Crystal & Space group & System & Theory & Remark & Calculated band gap Eg [eV] \\
\hline
tetragonal Be2 P2 Ra1(100) slab & I4/mmm, #139 & t_film = 5.6 Å & DFT-PBEsol & - & 0.00 \\
Cu3 Se2 Tl1 & - & thin (100)-oriented layer, roughly 14 Å in thickness, outermost Se sites occupied by S & DFT-HSE06 & - & 0.96 \\
Ni3Au2CuSn6 & P-31m & (11-20) surface, 7.0 Å film & DFT-r2SCAN & - & 0.00 \\
rhombohedral Pt1 S6 Sn1 Ti1 & R3, #146 & ultrathin sheet, 3 monolayers & HSEsol & doubtful: the cells may differ in a second way, such as a distortion that only some of them made, so their differences needn't come from the stated change & 1.62 \\
Ga2Al2PSb2As & Pmm2 & - & HSEsol & - & 0.85 \\
MgLaZn2In & I-4m2 & (100) surface, 4.4 Å film & DFT-PBEsol & - & 0.00 \\
PbSnSe2 & R3m & - & r2SCAN+rVV10 & - & 0.52 \\
PdAuSnSb & P3m1 & (11-20) surface, 4.2 Å film & DFT-HSE06 & - & 0.00 \\
orthorhombic Ni4 Pt8 Ta1 V3 & I222, #23 & - & r2SCAN+rVV10 & - & 0.00 \\
monoclinic H1 O1 Se1 Y1(100) slab & P21/m, #11 & t_film = 15.4 Å & HISS & - & 3.54 \\
orthorhombic Au2 Sb1 Sr2 & Immm, #71 & - & DFT-PBEsol & - & 0.00 \\
rhombohedral In1 Sb2 Se1 & R3m, #160 & ultrathin sheet, 3 monolayers & HSEsol & - & 0.00 \\
hexagonal Ga1 Si1 Sr1 & P-6m2, #187 & - & TASK & - & 0.00 \\
rhombohedral ordered GeS0.4Se0.4Te0.2(11-20) slab & R3m, #160 & t_film = 7.8 Å & DFT-HSE06 & - & 1.43 \\
Cu5 Mg1 & - & thin (110)-oriented layer, ≈10-Å-thick layer, film plane {311} in the underlying cubic frame, outermost Cu exchanged for Ag & SOGGA & - & 0.00 \\
orthorhombic Al2 Cu4 In1 Sc1 Se8 & Amm2, #38 & - & DFT-HSE06 & - & 1.50 \\